Simulation summary

Ba1 P2 Rh2 in C2/c by r²SCAN → ε′(633 nm) 0.39, Im(ε) at 633 nm 14
C16H6F10N2 in P-1 by r2SCAN+rVV10 → elastic stiffness C45 0.1 GPa, elastic stiffness C46 -5.2 GPa, elastic stiffness C56 1.0 GPa
Ir9 Pt1 Rh2 in P4/mmm by r²SCAN → plasma frequency 8.78 eV, rms electron group velocity at EF 6.39 ×10⁵ m/s, ρ0 × λ 4.36 ×10⁻¹⁶ Ω m², lowest free-carrier plasma energy 8.49 eV, Drude plasma energy (maximum over directions) 8.92 eV, resistivity–mean free path product along the best axis 4.22 ×10⁻¹⁶ Ω m²
PuSnOSe2 in P4/nmm by r2SCAN+rVV10 → average Pu Bader charge 2.13 e, average Sn Bader charge 1.05 e, average O Bader charge -1.28 e, average Se Bader charge -0.95 e
As2 Bi1 Ca1 O8 in I-4 by r²SCAN → maximum ρλ over the transport axes 72.0 ×10⁻¹⁶ Ω m²
Li4Tb3BiSe8 in R-3m by r²SCAN → basal-plane hole effective mass 0.65 mₑ, hole eff. mass (c direction) 0.87 mₑ
Mn1 N4 Pu2 Sr1 in Cmcm by r²SCAN → volume 15.2 Å3/atom
Li2 S4 Sc1 Ti1 in P2/m by r²SCAN → net magnetization 0.12 Bohr magnetons per atom
Fe1 Ta3 Zr2 in P63/mmc by r²SCAN → principal component of the electric field gradient at the zirconium site -0.90 ×10²¹ V/m², Zr-site field-gradient asymmetry parameter 0.00, magnitude of CQ(Zr) 3.83 MHz, Zr NQR frequency ν_NQR (highest line) 1.15 MHz, principal component of the electric field gradient at the tantalum site -10.7 ×10²¹ V/m², Ta-site field-gradient asymmetry parameter 0.99
Br6 K2 Rb1 Ti1 in P1 by r2SCAN+U+rVV10 → magnetization 0.033 T
Ca2 Ga5 Pd1 in Cmcm by r²SCAN → principal component of the electric field gradient at the palladium site 15.2 ×10²¹ V/m², Pd-site field-gradient asymmetry parameter 0.16, magnitude of CQ(Pd) 242 MHz, Pd NQR frequency ν_NQR (highest line) 72.2 MHz
As2 Bi1 Se3 Y6 in C2/m by r2SCAN+rVV10 → average Y Bader charge 1.74 e, average Bi Bader charge -1.71 e, average As Bader charge -2.01 e, average Se Bader charge -1.57 e
Hf2 Mo1 Ru1 in P4/mmm by r²SCAN → plasma frequency 6.48 eV, rms electron group velocity at EF 5.54 ×10⁵ m/s, ρ0 × λ 7.10 ×10⁻¹⁶ Ω m², lowest free-carrier plasma energy 6.16 eV, Drude plasma energy (maximum over directions) 7.07 eV, resistivity–mean free path product along the best axis 6.26 ×10⁻¹⁶ Ω m²
Cu1 F1 O2 in C2221 by r2SCAN+rVV10 → plasma frequency 1.12 eV, rms electron group velocity at EF 2.03 ×10⁵ m/s, ρ0 × λ 83.3 ×10⁻¹⁶ Ω m², lowest free-carrier plasma energy 1.01 eV, Drude plasma energy (maximum over directions) 1.21 eV, resistivity–mean free path product along the best axis 64.5 ×10⁻¹⁶ Ω m²
O7 Sn1 V2 in Pa-3 by r2SCAN with spin–orbit coupling → spin-splitting parameter α of the conduction band 0.00 eV Å
Li2CaUF8 in I-4 by r2SCAN+U → energy separation to the next valence band of the same spin 0.14 eV
Mg1 Rh2 Sb1 in I4/mmm by r²SCAN → principal component of the electric field gradient at the magnesium site -0.77 ×10²¹ V/m², Mg-site field-gradient asymmetry parameter 0.00, magnitude of CQ(Mg) 3.72 MHz, Mg NQR frequency ν_NQR (highest line) 1.12 MHz, principal component of the electric field gradient at the rhodium site 2.64 ×10²¹ V/m², Rh-site field-gradient asymmetry parameter 0.00
La3 Ru3 Zn8 in Immm by r²SCAN → ε′(633 nm) -7.8, Im(ε) at 633 nm 20
Ca1 La1 Zn3 in Cmcm by r²SCAN → spectral width of the indefinite-permittivity range 0.00 eV, interband ε2 averaged over 800–2500 nm 42
Cl6 Hf1 Mg1 in P-31c by r2SCAN+rVV10 → average Mg Bader charge 1.74 e, average Hf Bader charge 2.50 e, average Cl Bader charge -0.71 e
ScAl3 in P63/mmc by r²SCAN → average Bader volume of Sc 11.6 Å³, average Bader volume of Al 18.9 Å³
Al2 Au3 Ca1 in Pnma by r²SCAN → nearest-neighbour Au–Al distance 2.52 Å, nearest-neighbour Ca–Au distance 3.12 Å
Ag9 Bi2 Ca1 in R-3m by r²SCAN → Im ε_inter at ħω = 0.5 eV 116, Im ε_inter at ħω = 0.75 eV 61, Im ε_inter at ħω = 1 eV 43, Im ε_inter at ħω = 1.25 eV 37, Im ε_inter at ħω = 1.5 eV 30, Im ε_inter at ħω = 2 eV 13
Ba3 O9 Ti1 W1 Zn1 in P63mc by r2SCAN shifted to the HSE06 gap → ordinary index no at 589 nm (E ⊥ c) 2.15, real part of the refractive index for E ∥ c at 589 nm 2.14